DFT results

[PBEsol ΔSCF on r²SCAN geometries] 3C-gallium phosphide, vacancy-sulfur pair (VGa–SP), charge -2, atom: P with 3 Ga at 2.31 to 2.32 Å, 2.1 Å from the defect (remark: such values missed their lab check, which had only other elements; one k-point can split like atoms by about 0.3 eV): P 2p binding energy shift with respect to the pristine bulk = -1.29 eV